DFT results

- Ru(PF3)4 adsorbed on Ru(0001) precovered with 3.8 N per nm², 1.59 nm² cell: rev-vdW-DF2 (remark: an adsorbed state may be short-lived) shortest Ru(adsorbate)–Ru(surface) bond length 2.67 Å, shortest P–Ru bond length between adsorbate and surface 2.39 Å, shortest F–Ru bond length between adsorbate and surface 2.37 Å, maximum Ru–P bond distance in the adsorbate 2.40 Å, maximum F–P bond distance in the adsorbate 1.67 Å